Task: estimate the binary-encounter-Bethe (BEB) theory on G0W0 levels//ωB97X-D3(BJ) result for gaseous Al(NMe2)2 (name: bis(dimethylamido)aluminium) (remark: not checked against measurements).
Answer: electron energy at the peak of the ionization cross section 70 eV